diffusion of the pair of substitutional Cl and a vacancy on Ni sites along the (011) twin boundary in MnP-type NiSi / DFT (PBEsol) (remark: not checked against measurements; may depend on the cell's width; the defect's lowest form includes an antisite, and might come apart) / point-defect segregation energy from bulk NiSi (negative if exothermic): -0.60 eV